DFT results

1. beta-Ge3N4: WC conduction-band effective mass 0.23 m_e
2. MgCdHfGeO6 [R3, rhombohedral]: HSE06@PBE calculated E_g^dir 4.722 eV